According to PET-MAD-S 1.6 (machine-learned potential), KNaMgZnP2 [Pmm2] has an excess enthalpy over a mechanical mixture of P4mm KNaMg2P2 and P4mm KNaZn2P2 of -8.13 meV per atom.